First-principles data

We ran r²SCANh, of the electrons alone, at long wavelengths on titanite-type CaAlSiO<sub>4</sub>F and found that its birefringence δ is 0.034 and its refractive index n is 1.648.
When Cu2MgSiSe2S2 in C2 is calculated with r²SCANh, of the electrons alone, at long wavelengths, the birefringence δ is 0.048 and the refractive index n is 2.458.